Simulation summary

Compound & System & Theory & Remark & ΔE$_{mix}$ vs. isostructural 2D HfSSe and 2D HfSTe [meV/atom] \\
\hline
Hf$_4$S$_4$Se$_3$Te & two-dimensional (2D) nanosheet & r2SCAN meta-GGA & - & -0.036 \\
Hf$_2$S$_2$SeTe & two-dimensional (2D) nanosheet & HSE06 hybrid DFT & doubtful: it includes the strain energy of another functional's geometry & 0.357 \\